First-principles data

We ran RPBE//rev-vdW-DF2 on dissociation of adsorbed SiClF2 into SiF2* and Cl* on Si-terminated CoSi2(111) and found that its activation barrier relative to the adsorbed reactant is 0.49 eV.

We ran PBE0-D3(BJ)//ωB97X-D3(BJ) on the gas-phase dissociative ionization e⁻ + GeHMe → GeH + CH3⁺ + 2 e⁻ (remark: not checked against measurements) and found that its 0 K thermochemical limit for the reaction is 12.64 eV.

We ran rev-vdW-DF2//PBE0-D3(BJ) on the gas-phase reaction MoF5 → MoF4 + F and found that its enthalpy of reaction at 298 K is 463.8 kJ/mol.

We ran PBEsol on an ordered alloy with B substituting for 1 of 16 Si atoms in silicon (space group Fd-3m) (neutral Si15B cell of symmetry F-43m, in shear on (111) along [11-2], other stresses relaxed) (remark: not checked against measurements; earlier instabilities weren't tested) and found that its theoretical shear strength at the first true-stress peak is 6.91 GPa, its engineering shear strain γ at the ideal shear strength is 28 % and its Δτ_ideal/τ_ideal(pure host) is 3.2 %.

We ran r2SCAN+rVV10 on LaScO3 with the perovskite structure ((001) film at -3% biaxial strain, space group P21/m, pseudocubic axes a ≤ b) (remark: not checked against measurements) and found that its lattice constant a is 3.920 angstrom, its unit-cell edge length b is 3.920 angstrom, its unit-cell dimension c is 4.151 angstrom, its V/Z is 63.78 Å3, its average cation–anion–cation bond angle between linked octahedra is 148.8 degrees and its maximum deviation of the cell angles from 90° is 0.8 degrees.

We ran RPBE on rescaled r2SCAN geometries on interstitial B in Ru (space group P63/mmc) (most stable site, B next to 6 Ru, B taken from α-rhombohedral B) (remark: the same calculation in r2SCAN missed its lab check on heats of solution) and found that its solution energy E_sol excluding zero-point energy is 0.82 eV.

When a Co dopant on an In site (CoIn) in bixbyite indium sesquioxide (in its lowest form at each charge) is calculated with HSE06 (remark: its two charges lie on unlike sites or axes; not checked against measurements), the (0/-) acceptor level above the valence band is 2.07 eV, the shift per unit pressure of the (0/-1) defect level measured from the valence band edge, E_T − E_V is 28 meV/GPa and the pressure coefficient of E_C − ε(0/-1) is 9 meV/GPa.

When the reaction Hf(NH)I2* → HfI2* + NH* on Hf/N-terminated HfN(100) is calculated with rev-vdW-DF2 (remark: the program warned about an electronic state), the Hf-N bond length in the transition state (breaking bond) is 3.41 angstrom, the imaginary frequency of the transition state (magnitude, rigid slab) is 183 cm^-1, the net Bader charge on the adsorbate in the activated complex is -1.20 e and the ZPVE correction to the forward barrier height is -0.03 eV.